Formula; Symmetry; Case; Theory; Result
SnHgAg₂Te₂S₂; C2, #5; -; DFT-r2SCAN; volume 29 Å³/atom
SrV2O5; Pmmn; gap: own, wavelength: 633, thickness: 200; r2SCAN+U; "theoretical absorption onset relative to the band gap 0.09 eV; theoretical Kane energy parameter of the lowest vertical band-to-band transition 0.00 eV; 633 nm refractive index 2.26; Δn at 633 nm 0.142"